MoRbH2Cl8 in P-1 by DFT-HSE06 -> theoretical band gap 1.37 eV
TiGdNaO4 in P4/nmm by DFT-r2SCAN -> theoretical band gap 2.97 eV